[DFT-PBE] Bi, (11-20)-oriented film, about 14 Å thick, with tin in place of the outermost bismuth: work function = 4.08 eV
[DFT-PBEsol] ordered ScIn0.5Ga0.5O3 (space group R3): enthalpy of formation = -2.67 eV/atom